Relaxed structures from a DFT study of Ge on As's site at the Ga core of the Lomer edge dislocation in GaAs (F-43m)

They can include metastable forms and reference structures, such as a clean host or a free molecule. Learned potentials proposed many of the starting structures, and made any amorphous part.

The defect in the dipole's cell (As279Ga280Ge, charge +1), relaxed in r2SCAN:
560
Lattice="19.9079 -20.1493 -2.0116 19.9108 20.1493 1.9971 0 0 16.0337" pbc="T T T"
Ga 19.952 -17.999 -0.008
As 22.051 -16.593 -0.014
As 18.068 -16.511 -0.009
Ga 20.449 -12.256 -0.012
Ga 24.44 -12.308 -0.015
Ga 16.55 -12.137 -0.006
Ga 12.631 -11.971 -0.002
As 26.515 -10.898 -0.012
As 18.538 -10.755 -0.01
As 22.462 -10.823 -0.014
As 10.613 -10.665 0
As 14.638 -10.67 -0.005
Ga 8.626 -6.669 0.006
Ga 12.61 -6.665 -0.003
Ga 16.512 -6.561 -0.008
Ga 20.379 -6.477 -0.01
Ga 24.384 -6.474 -0.01
Ga 28.47 -6.384 -0.011
Ga 32.58 -6.38 -0.011
As 10.611 -5.36 0
As 6.718 -5.218 0.003
As 14.515 -5.219 -0.006
As 18.366 -5.034 -0.007
As 22.326 -5.027 -0.008
As 26.359 -4.977 -0.01
As 34.688 -4.973 -0.011
As 30.524 -4.855 -0.01
Ga 9.408 -1.246 -0.004
Ga 11.844 -1.235 -0.001
Ga 5.536 -0.815 -0.001
Ga 15.683 -0.815 -0.005
Ga 1.535 -0.741 -0.004
Ga 19.697 -0.739 -0.006
Ga 23.731 -0.696 -0.007
Ga 37.317 -0.694 -0.013
Ga 27.82 -0.619 -0.008
Ga 33.227 -0.618 -0.011
As 19.546 -19.404 1.994
Ga 22.272 -15.153 1.981
Ga 18.294 -15.096 1.994
As 24.359 -13.754 1.996
As 20.334 -13.681 1.99
As 16.476 -13.514 1.998
Ga 18.542 -9.361 1.994
Ga 22.463 -9.375 1.99
Ga 26.504 -9.406 1.99
Ga 10.615 -9.323 2.005
Ga 14.635 -9.325 1.999
As 8.601 -8.011 2.008
As 12.623 -8.008 2
As 16.587 -7.929 1.996
As 20.48 -7.901 1.994
As 24.47 -7.934 1.993
As 28.512 -7.88 1.993
Ga 10.632 -4.029 2.005
Ga 6.838 -3.853 2.008
Ga 14.403 -3.858 1.998
Ga 18.171 -3.622 1.997
Ga 22.137 -3.596 1.996
Ga 26.224 -3.521 1.995
Ga 34.826 -3.518 1.993
Ga 30.525 -3.362 1.994
As 8.794 -2.515 1.998
As 12.45 -2.513 2.003
As 5.107 -2.21 2.003
As 16.122 -2.207 1.999
As 20.056 -2.144 1.998
As 24.063 -2.115 1.997
As 36.985 -2.113 1.992
As 28.224 -2.021 1.996
As 32.824 -2.02 1.993
Ga 8.179 1.935 2.003
Ga 13.041 1.928 2.002
Ga 4.125 2.115 2
Ga 17.181 2.102 2
Ga 21.193 2.149 1.999
Ga 25.129 2.209 1.999
Ga 35.918 2.209 1.991
Ga 28.79 2.687 1.996
Ga 32.256 2.686 1.995
As 10.635 3.094 2.001
Ge 6.25 3.457 1.99
As 14.999 3.465 2.002
As 19.101 3.586 2.001
As 23.069 3.642 2
As 26.768 3.94 1.998
As 34.278 3.939 1.994
As 30.523 4.285 1.996
Ga 8.608 7.7 1.999
Ga 12.632 7.716 2.001
Ga 16.705 7.864 2.002
Ga 20.697 7.901 2.001
Ga 24.59 8.013 2.001
Ga 28.507 8.178 1.999
As 10.617 9.239 2.001
As 14.628 9.264 2.001
As 18.684 9.336 2.002
As 22.605 9.401 2.001
As 26.5 9.478 2.001
Ga 24.629 13.593 2.002
Ga 16.757 13.68 2.001
Ga 20.76 13.675 2
As 18.813 15.125 2
As 22.772 15.115 1.999
Ga 19.95 -18.004 3.997
As 22.045 -16.572 3.991
As 18.07 -16.51 3.999
Ga 20.449 -12.256 3.994
Ga 24.436 -12.293 3.99
Ga 16.55 -12.137 4.002
Ga 12.631 -11.971 4.007
As 26.515 -10.893 3.996
As 18.538 -10.755 3.998
As 22.457 -10.817 3.997
As 10.613 -10.665 4.009
As 14.638 -10.67 4.003
Ga 8.626 -6.669 4.013
Ga 12.611 -6.666 4.005
Ga 16.512 -6.561 4
Ga 20.379 -6.477 3.998
Ga 24.384 -6.473 3.997
Ga 28.47 -6.383 3.997
Ga 32.58 -6.379 3.998
As 10.613 -5.361 4.007
As 6.719 -5.218 4.009
As 14.515 -5.219 4.003
As 18.366 -5.034 4
As 22.326 -5.027 4
As 26.359 -4.976 3.998
As 34.688 -4.973 3.997
As 30.524 -4.855 3.998
Ga 9.409 -1.25 4.011
Ga 11.844 -1.236 4.006
Ga 5.539 -0.814 4.01
Ga 15.683 -0.815 4.003
Ga 1.537 -0.741 4.014
Ga 19.697 -0.739 4.003
Ga 23.731 -0.696 4.001
Ga 37.318 -0.694 3.995
Ga 27.82 -0.619 4
Ga 33.228 -0.618 3.997
As 7.741 0.505 3.989
As 13.489 0.533 4.003
As 3.652 0.692 3.991
As 17.561 0.699 4.004
As 21.59 0.749 4.003
As 25.624 0.822 4.003
As 35.423 0.822 3.995
As 29.28 1.35 4
As 31.767 1.349 3.999
Ga 10.617 4.633 3.999
Ga 6.421 4.87 3.972
Ga 14.83 4.91 4.005
Ga 18.883 5.009 4.005
Ga 22.849 5.057 4.005
Ga 26.677 5.312 4.003
Ga 34.372 5.311 3.998
Ga 30.525 5.584 4
As 8.586 6.21 4.014
As 12.654 6.211 4.006
As 16.795 6.41 4.007
As 20.813 6.479 4.006
As 24.663 6.637 4.005
As 28.515 6.845 4.003
As 32.534 6.845 4
Ga 10.619 10.743 4.004
Ga 14.638 10.754 4.005
Ga 18.679 10.781 4.006
Ga 22.601 10.794 4.005
Ga 26.505 10.823 4.006
As 16.672 12.22 4.005
As 24.556 12.223 4.005
As 12.629 12.274 4.005
As 20.661 12.252 4.005
Ga 22.969 16.529 4.003
Ga 19.005 16.557 4.004
As 21.082 18.007 4.002
As 19.547 -19.402 6.003
Ga 22.264 -15.151 5.997
Ga 18.293 -15.095 6.003
As 24.352 -13.75 5.995
As 20.332 -13.678 6
As 16.475 -13.513 6.006
Ga 18.542 -9.362 6.003
Ga 22.462 -9.371 6
Ga 26.504 -9.402 5.999
Ga 10.615 -9.323 6.013
Ga 14.635 -9.325 6.007
As 8.601 -8.01 6.016
As 12.624 -8.008 6.008
As 16.587 -7.93 6.004
As 20.478 -7.899 6.003
As 24.469 -7.933 6.002
As 28.512 -7.878 6.002
Ga 10.633 -4.032 6.013
Ga 6.839 -3.858 6.015
Ga 14.403 -3.858 6.007
Ga 18.171 -3.622 6.004
Ga 22.138 -3.596 6.004
Ga 26.224 -3.521 6.003
Ga 34.825 -3.518 6.001
Ga 30.524 -3.362 6.002
As 8.795 -2.522 6.01
As 12.451 -2.513 6.012
As 5.108 -2.214 6.01
As 16.123 -2.208 6.006
As 20.057 -2.144 6.007
As 24.063 -2.115 6.005
As 36.984 -2.113 5.999
As 28.224 -2.021 6.004
As 32.824 -2.02 6.002
Ga 8.174 1.891 6
Ga 13.04 1.911 6.008
Ga 4.058 2.084 6
Ga 17.177 2.101 6.008
Ga 21.192 2.149 6.008
Ga 25.129 2.21 6.007
Ga 35.92 2.209 5.999
Ga 28.79 2.687 6.005
Ga 32.257 2.686 6.003
As 10.613 3.099 6.005
As 6.238 3.459 6.007
As 14.99 3.464 6.01
As 19.098 3.586 6.009
As 23.068 3.642 6.009
As 26.768 3.94 6.006
As 34.279 3.939 6.002
As 30.524 4.285 6.005
Ga 8.612 7.715 6.004
Ga 12.633 7.717 6.009
Ga 16.705 7.864 6.01
Ga 20.697 7.902 6.01
Ga 24.59 8.013 6.009
Ga 28.507 8.178 6.008
As 10.621 9.245 6.012
As 14.628 9.264 6.01
As 18.684 9.336 6.01
As 22.605 9.401 6.009
As 26.5 9.478 6.01
Ga 24.63 13.593 6.009
Ga 16.757 13.68 6.009
Ga 20.76 13.675 6.009
As 18.813 15.125 6.007
As 22.772 15.116 6.007
Ga 19.948 -18.004 8.009
As 22.042 -16.57 8.004
As 18.07 -16.509 8.008
Ga 20.448 -12.255 8.005
Ga 24.438 -12.295 8.002
Ga 16.549 -12.137 8.011
Ga 12.631 -11.971 8.016
As 26.514 -10.891 8.005
As 18.537 -10.754 8.007
As 22.459 -10.819 8.003
As 10.613 -10.664 8.018
As 14.637 -10.67 8.012
Ga 8.627 -6.668 8.021
Ga 12.611 -6.667 8.014
Ga 16.512 -6.561 8.009
Ga 20.377 -6.475 8.007
Ga 24.384 -6.472 8.006
Ga 28.469 -6.381 8.006
Ga 32.581 -6.377 8.006
As 10.614 -5.362 8.016
As 6.718 -5.22 8.018
As 14.515 -5.22 8.011
As 18.366 -5.033 8.009
As 22.325 -5.027 8.008
As 26.359 -4.975 8.007
As 34.689 -4.972 8.006
As 30.524 -4.854 8.006
Ga 9.406 -1.243 8.015
Ga 11.841 -1.238 8.015
Ga 5.545 -0.826 8.016
Ga 15.685 -0.818 8.012
Ga 1.531 -0.744 8.017
Ga 19.697 -0.74 8.011
Ga 23.731 -0.696 8.01
Ga 37.317 -0.696 8.004
Ga 27.82 -0.619 8.008
Ga 33.228 -0.618 8.006
As 7.742 0.513 8.009
As 13.487 0.529 8.014
As 3.666 0.69 8.011
As 17.56 0.698 8.012
As 21.59 0.749 8.011
As 25.624 0.822 8.011
As 35.424 0.823 8.003
As 29.28 1.349 8.009
As 31.767 1.35 8.008
Ga 10.614 4.627 8.009
Ga 6.411 4.893 8.011
Ga 14.825 4.908 8.013
Ga 18.88 5.009 8.013
Ga 22.848 5.057 8.013
Ga 26.677 5.312 8.011
Ga 34.372 5.311 8.006
Ga 30.525 5.584 8.009
As 8.583 6.207 8.01
As 12.648 6.209 8.013
As 16.791 6.409 8.014
As 20.811 6.479 8.014
As 24.663 6.637 8.013
As 28.515 6.845 8.011
As 32.534 6.845 8.008
Ga 10.619 10.747 8.015
Ga 14.637 10.754 8.014
Ga 18.678 10.781 8.014
Ga 22.6 10.794 8.014
Ga 26.505 10.823 8.015
As 16.672 12.22 8.014
As 24.556 12.223 8.013
As 12.629 12.275 8.015
As 20.661 12.251 8.013
Ga 22.968 16.526 8.013
Ga 19.001 16.553 8.013
As 21.079 18.001 8.011
As 19.546 -19.402 10.014
Ga 18.293 -15.095 10.013
Ga 22.264 -15.15 10.012
As 20.332 -13.677 10.01
As 24.352 -13.748 10.006
As 16.475 -13.513 10.015
Ga 18.541 -9.362 10.012
Ga 22.461 -9.369 10.007
Ga 26.504 -9.401 10.011
Ga 10.614 -9.322 10.023
Ga 14.635 -9.324 10.017
As 8.601 -8.009 10.025
As 12.623 -8.007 10.018
As 16.587 -7.93 10.013
As 20.477 -7.899 10.01
As 24.469 -7.932 10.01
As 28.512 -7.878 10.01
Ga 10.627 -4.031 10.022
Ga 6.839 -3.859 10.025
Ga 14.402 -3.858 10.014
Ga 18.171 -3.623 10.014
Ga 22.138 -3.596 10.013
Ga 26.224 -3.521 10.012
Ga 34.825 -3.518 10.01
Ga 30.524 -3.362 10.011
As 8.793 -2.519 10.013
As 12.449 -2.516 10.02
As 5.108 -2.215 10.02
As 16.123 -2.209 10.016
As 20.056 -2.144 10.015
As 24.063 -2.115 10.014
As 36.984 -2.113 10.009
As 28.224 -2.021 10.013
As 32.824 -2.02 10.01
Ga 8.187 1.899 10.014
Ga 13.044 1.908 10.019
Ga 4.053 2.089 10.017
Ga 17.177 2.1 10.017
Ga 21.191 2.149 10.016
Ga 25.129 2.209 10.016
Ga 35.92 2.209 10.008
Ga 28.79 2.687 10.013
Ga 32.257 2.686 10.012
As 10.615 3.1 10.017
As 6.24 3.452 10.011
As 14.989 3.464 10.019
As 19.097 3.586 10.018
As 23.068 3.642 10.017
As 26.768 3.939 10.015
As 34.279 3.939 10.011
As 30.524 4.285 10.013
Ga 8.603 7.71 10.017
Ga 12.629 7.714 10.018
Ga 16.703 7.863 10.018
Ga 20.696 7.901 10.018
Ga 24.59 8.013 10.018
Ga 28.507 8.178 10.016
As 10.616 9.24 10.017
As 14.626 9.263 10.018
As 18.682 9.335 10.018
As 22.605 9.401 10.017
As 26.5 9.479 10.018
Ga 24.63 13.591 10.018
Ga 16.756 13.679 10.018
Ga 20.759 13.673 10.017
As 18.812 15.123 10.017
As 22.772 15.113 10.016
Ga 19.949 -18.003 12.02
As 22.044 -16.571 12.016
As 18.07 -16.51 12.017
Ga 20.448 -12.255 12.016
Ga 24.433 -12.29 12.013
Ga 16.549 -12.137 12.019
Ga 12.63 -11.971 12.023
As 26.515 -10.892 12.013
As 18.537 -10.755 12.016
As 22.456 -10.814 12.008
As 10.612 -10.665 12.026
As 14.637 -10.67 12.02
Ga 8.626 -6.668 12.033
Ga 12.611 -6.665 12.024
Ga 16.513 -6.561 12.017
Ga 20.379 -6.478 12.016
Ga 24.384 -6.473 12.015
Ga 28.469 -6.383 12.015
Ga 32.579 -6.38 12.015
As 10.612 -5.36 12.025
As 6.718 -5.218 12.028
As 14.516 -5.22 12.02
As 18.367 -5.035 12.018
As 22.326 -5.027 12.017
As 26.359 -4.976 12.016
As 34.688 -4.974 12.014
As 30.523 -4.855 12.015
Ga 9.406 -1.242 12.018
Ga 11.842 -1.238 12.022
Ga 5.543 -0.825 12.024
Ga 15.685 -0.818 12.021
Ga 1.531 -0.744 12.026
Ga 19.697 -0.74 12.02
Ga 23.731 -0.696 12.019
Ga 37.317 -0.696 12.013
Ga 27.82 -0.619 12.017
Ga 33.228 -0.618 12.014
As 7.741 0.513 12.016
As 13.487 0.529 12.025
As 3.665 0.691 12.023
As 17.56 0.698 12.021
As 21.59 0.749 12.02
As 25.624 0.822 12.019
As 35.424 0.823 12.012
As 29.28 1.35 12.017
As 31.767 1.35 12.016
Ga 10.613 4.628 12.025
Ga 6.409 4.894 12.015
Ga 14.825 4.908 12.024
Ga 18.88 5.009 12.022
Ga 22.848 5.057 12.021
Ga 26.677 5.311 12.019
Ga 34.372 5.311 12.015
Ga 30.524 5.583 12.017
As 8.582 6.207 12.022
As 12.648 6.209 12.023
As 16.791 6.409 12.023
As 20.811 6.479 12.022
As 24.663 6.637 12.021
As 28.514 6.845 12.02
As 32.534 6.845 12.016
Ga 10.619 10.747 12.02
Ga 14.637 10.753 12.022
Ga 18.678 10.78 12.022
Ga 22.6 10.793 12.022
Ga 26.505 10.823 12.024
As 16.671 12.219 12.022
As 24.556 12.223 12.022
As 12.629 12.275 12.02
As 20.66 12.251 12.021
Ga 22.968 16.524 12.02
Ga 19.001 16.553 12.021
As 21.082 18.003 12.018
As 19.545 -19.404 14.023
Ga 22.271 -15.152 14.028
Ga 18.293 -15.095 14.022
As 20.334 -13.681 14.018
As 24.357 -13.749 14.002
As 16.475 -13.514 14.023
Ga 18.542 -9.362 14.02
Ga 22.463 -9.375 14.018
Ga 26.504 -9.405 14.02
Ga 10.614 -9.323 14.031
Ga 14.635 -9.324 14.025
As 8.6 -8.011 14.034
As 12.623 -8.008 14.026
As 16.587 -7.93 14.022
As 20.48 -7.901 14.02
As 24.47 -7.934 14.019
As 28.512 -7.88 14.019
Ga 10.633 -4.029 14.033
Ga 6.838 -3.856 14.036
Ga 14.404 -3.858 14.022
Ga 18.172 -3.623 14.022
Ga 22.138 -3.596 14.021
Ga 26.224 -3.521 14.02
Ga 34.824 -3.519 14.019
Ga 30.524 -3.362 14.019
As 8.793 -2.517 14.017
As 12.451 -2.513 14.03
As 5.106 -2.213 14.029
As 16.123 -2.208 14.025
As 20.057 -2.144 14.024
As 24.063 -2.115 14.022
As 36.983 -2.114 14.017
As 28.224 -2.021 14.021
As 32.823 -2.02 14.018
Ga 8.172 1.896 14.03
Ga 13.039 1.912 14.029
Ga 4.058 2.087 14.034
Ga 17.177 2.101 14.025
Ga 21.192 2.149 14.024
Ga 25.129 2.209 14.024
Ga 35.92 2.21 14.017
Ga 28.79 2.687 14.021
Ga 32.257 2.686 14.021
As 10.612 3.1 14.03
As 6.237 3.463 14.014
As 14.989 3.464 14.028
As 19.097 3.586 14.026
As 23.068 3.642 14.025
As 26.768 3.94 14.023
As 34.279 3.939 14.019
As 30.524 4.285 14.021
Ga 8.611 7.715 14.029
Ga 12.632 7.716 14.027
Ga 16.705 7.864 14.027
Ga 20.696 7.901 14.026
Ga 24.59 8.013 14.026
Ga 28.507 8.178 14.024
As 10.62 9.245 14.022
As 14.628 9.264 14.026
As 18.683 9.336 14.027
As 22.605 9.401 14.026
As 26.5 9.478 14.027
Ga 24.629 13.592 14.028
Ga 16.755 13.679 14.026
Ga 20.758 13.673 14.025
As 18.812 15.123 14.024
As 22.771 15.113 14.024
As 7.736 0.508 16.033
As 13.487 0.533 16.036
As 3.651 0.693 16.041
As 17.561 0.699 16.029
As 21.59 0.749 16.028
As 25.624 0.822 16.028
As 35.423 0.822 16.02
As 29.279 1.35 16.025
As 31.767 1.349 16.025
Ga 10.615 4.634 16.036
Ga 14.829 4.91 16.032
Ga 18.882 5.009 16.03
Ga 22.849 5.057 16.03
Ga 26.677 5.312 16.028
Ga 34.372 5.311 16.023
Ga 30.524 5.584 16.026
As 8.584 6.21 16.018
As 12.653 6.211 16.03
As 16.794 6.41 16.031
As 20.812 6.479 16.031
As 24.663 6.637 16.029
As 28.515 6.845 16.028
As 32.534 6.845 16.025
Ga 10.618 10.743 16.031
Ga 14.637 10.754 16.031
Ga 18.678 10.781 16.031
Ga 22.6 10.793 16.031
Ga 26.505 10.823 16.032
As 16.672 12.22 16.03
As 24.556 12.223 16.031
As 12.628 12.274 16.03
As 20.661 12.251 16.03
Ga 22.967 16.525 16.028
Ga 19 16.553 16.028
As 21.078 18.001 16.026
Ga 6.414 4.874 16.056
